First-principles data

At the r2SCAN on r2SCAN+rVV10 geometries level, an I atom (bonded to Hf, and to Ni and Si of the surface) of intact adsorbed HfI4 on NiSi(010) (clean surface, Pnma indexing, b = shortest axis) (surface concentration Γ = 0.89 nm⁻²) (remark: the thin slab distorts; the surface is metastable, as it has a lower form; partly dissociated, with a bond stretched by over 18%; at best metastable, as a reacted form is lower) shows a ground-state Bader charge of I of -0.38 e, an I Bader charge (core-hole state, incl. hole charge) of 0.01 e and an extra electrons in the adsorbate's Bader volumes with the core hole relative to the ground state (overestimate of charge transfer) of 0.74.